Sc2Se (P63/mmc), (10-10)-oriented surface, 9.2 Å thick film
functional: DFT (r2SCAN)
average nearest-neighbor distance: 2.680 angstrom
height difference between the highest and lowest nuclei in the film: 8.069 angstrom
shortest interatomic distance: 2.606 angstrom